[DFT (LDA)] α-quartz-type BeF2: calculated smallest direct gap = 8.393 eV